Simulation summary

Si (001) (2×1 phase, H-capped elsewhere), band of the antisymmetric B-H stretch of BH2 bonded to Ge and Si (one mode per cell) at the reacting site after the step B2H6(g) → BH3* + BH3(g) (at the two atoms of one dimer (bare Si and bare Ge)), slab model with a cell area of 2.4 nm² by PBEsol (remark: the product may have lower forms) → harmonic frequency 2563 cm-1
a-SiO$_{2}$ with 4.1 surface OH sites per nm², band of the Si-C stretch of CH2 bonded to C and Si (mixed with the skeletal bend at Si bonded to C, two Cl and O; one mode per cell) at the reacting site after the step O-H* + Si(nPr)Cl3 → O-Si(nPr)Cl2* + HCl, slab model with a cell area of 1.5 nm² by r²SCAN+rVV10 (remark: such values missed their lab check in r2SCAN+rVV10; one small patch, and a learned potential made the glass; the product may have lower forms) → harmonic frequency 786 cm-1